| Crystal | Case | Theory | Remark | Binding energy offset of the titanium 2p3/2 photoemission peak from the substrate's own peak [eV] |
|---|---|---|---|---|
| clean TiN(100) | surface Ti atom (bonded to 5 N, and to O of the adsorbate; 0.1 Å below the adsorbate-free surface's top heavy atom) beside intact adsorbed COS, surface coverage 0.86 nm⁻² | RPBE ΔSCF on r²SCAN+rVV10 geometries | its lab check passed, but had no case like this | 0.19 |